First-principles data

crystal & case & functional & remark & initial-state indium 1s core-electron binding energy minus its mean value in the film without defects [eV] & defect-induced initial-state shift in the In 1s binding energy of the same atom [eV] \\
\hline
a-InGaZnO$_{4}$ cooled at a rate of 270 × 10¹² K/s & In atom (bonded to 6 O; 2.46 Å from the defect) at interstitial H (charge +1; as a hydroxyl; nearest metals Ga at 2.3 Å, In at 2.5 Å, Ga at 2.5 Å, Zn at 2.6 Å and Ga at 2.7 Å) & DFT (r2SCAN) & not checked against measurements; a learned potential made the glass; without the cell's charged background, about 0.2 eV higher per unit of positive charge; with the core hole its sign may differ & 0.00 & 0.32 \\
amorphous InZnO_x (In/Zn = 1/1) & In atom (bonded to 5 O; 3.91 Å from the defect) at an O vacancy holding two H (charge 0; as two H on metals; the missing O was bonded to 2 In and 1 Zn; nearest metals Zn at 1.9 Å, In at 2.0 Å, In at 2.1 Å, In at 3.1 Å and In at 3.4 Å) & DFT (r2SCAN) & not checked against measurements; a learned potential made the glass; includes a lasting rearrangement of the glass; with the core hole its sign may differ & -0.20 & 0.05 \\
amorphous InGaZnO_x (In/Ga/Zn molar ratio 2/1/1) & In atom (bonded to 6 O; 3.92 Å from the defect) at interstitial H (charge -1; as a hydroxyl; nearest metals Ga at 2.4 Å, In at 2.5 Å, In at 2.6 Å, Zn at 2.7 Å and In at 3.0 Å) & DFT (r2SCAN) & not checked against measurements; a learned potential made the glass; it may ionize in a larger cell; metals trap two of the electrons, and in HSE06 such forms are almost never as stable as charge +1; without the cell's charged background, about 0.2 eV higher per unit of positive charge; with the core hole its sign may differ & -0.04 & -0.14 \\
amorphous InZnO_x (In/Zn = 5/1) & In atom (bonded to 6 O; 3.87 Å from the defect) at an O vacancy holding one H (charge +1; as H on metal; the missing O was bonded to 3 In and 1 Zn; nearest metals In at 2.0 Å, Zn at 2.5 Å, In at 2.6 Å, In at 2.8 Å and In at 3.0 Å) & DFT (r2SCAN) & not checked against measurements; a learned potential made the glass; without the cell's charged background, about 0.2 eV higher per unit of positive charge; with the core hole its sign may differ & -0.02 & 0.11 \\
amorphous InGaZnO_x (In/Ga/Zn molar ratio 10/1/1) & In atom (bonded to 6 O; to 5 O without the defect; 3.80 Å from the defect) at an O vacancy holding one H (charge +1; as H on metal; the missing O was bonded to 4 In; nearest metals In at 2.1 Å, In at 2.2 Å, In at 2.3 Å, In at 2.6 Å and In at 3.5 Å) & DFT (r2SCAN) & not checked against measurements; a learned potential made the glass; without the cell's charged background, about 0.2 eV higher per unit of positive charge; with the core hole its sign may differ & -0.05 & -0.35 \\
amorphous In-Ga oxide (In:Ga = 1:1) & In atom (bonded to 5 O and 1 H; to 6 O without the defect; 2.00 Å from the defect) at interstitial H (charge -1; as H on metal; nearest metals Ga at 1.7 Å, In at 2.0 Å, Ga at 2.7 Å, In at 3.3 Å and In at 3.3 Å) & DFT (r2SCAN) & not checked against measurements; a learned potential made the glass; usually not the lowest form at this charge; without the cell's charged background, about 0.2 eV higher per unit of positive charge; with the core hole its sign may differ & -0.02 & 0.01 \\
amorphous InGaZnO_x (In/Ga/Zn molar ratio 5/1/6) & In atom (bonded to 4 O and 1 H; to 5 O without the defect; 1.89 Å from the defect) at an O vacancy holding one H (charge +1; as H on metal; the missing O was bonded to 1 In, 1 Ga and 1 Zn; nearest metals Ga at 1.8 Å, In at 2.0 Å, Zn at 2.8 Å, In at 3.4 Å and Zn at 3.7 Å) & DFT (r2SCAN) & not checked against measurements; a learned potential made the glass; without the cell's charged background, about 0.2 eV higher per unit of positive charge; with the core hole its sign may differ & 0.57 & 0.72 \\
amorphous In$_{2}$O$_{3}$ & In atom (bonded to 6 O; 2.75 Å from the defect) at interstitial H (charge -1; as H on metal; nearest metals In at 1.9 Å, In at 2.0 Å, In at 2.8 Å, In at 2.8 Å and In at 3.3 Å) & DFT (r2SCAN) & not checked against measurements; a learned potential made the glass; usually not the lowest form at this charge; without the cell's charged background, about 0.2 eV higher per unit of positive charge; with the core hole its sign may differ & 0.44 & 0.10 \\